1. Cd2SnSiAs4 [#82]: HSE06 computed bandgap energy 0.92 eV
2. lithium arsenide Li3As [#194]: G0W0 with spin-orbit coupling computed bandgap energy 1.68 eV